1. Sb7(PF6)F34 (space group P-1): rev-vdW-DF2 net spin moment 0.0 μ_B/atom
2. Ga4Ce (space group Imma, no. 74): r2SCAN bulk modulus B0 70 GPa
3. AlHf2Si2 (space group Immm, no. 71): r2SCAN+rVV10 shear elastic modulus 90 GPa, E 226 GPa
4. chalcopyrite CuBSe2 (space group I-42d, no. 122): r2SCAN conduction-band density of states effective mass 0.46 mₑ, hole density-of-states effective mass 0.56 mₑ, smallest vertical gap to the next band up among states near the conduction band edge 0.57 eV, effective electron mass mn* in the direction of lowest mass 0.37 mₑ, m*e along the heaviest axis 0.74 mₑ, absolute CBM offset between spin channels 0.00 eV
5. GaAgTeSe (space group I212121, no. 24), S(i) center: the study of a defect (r2SCAN+rVV10, against HSE06's band edges) ΔHf of the defect at EF = E_VBM + Eg/2 in its most favorable growth limit 1.38 eV, energy to form the interstitial from its elemental reservoir at a mid-gap Fermi level 0.74 eV
6. NbSiO4 (space group Pnma, no. 62): r2SCAN E_f -2.8 eV/atom
7. CaCO3 (space group P-1, no. 2): r2SCAN calculated minimum direct band gap 5.71 eV
8. In5Cu2Ba(100) surface (space group Immm, no. 71): r2SCAN work function Φ 3.9 eV